Calculated properties

r²SCAN gives the symmetric (201)[010] tilt boundary of a β-Sn bicrystal (remark: r2SCAN puts another bulk phase lower; a lower structure may exist; may depend on the cell's size; the boundary is a wide layer) a distance of closest approach between Sn atoms of 2.95 Å.